First-principles data

| crystal | space group | method | average volume per atom [Å³ per atom] |
|---|---|---|---|
| Zr₄PdSi₄ | C2/m | r2SCAN meta-GGA | 17.3 |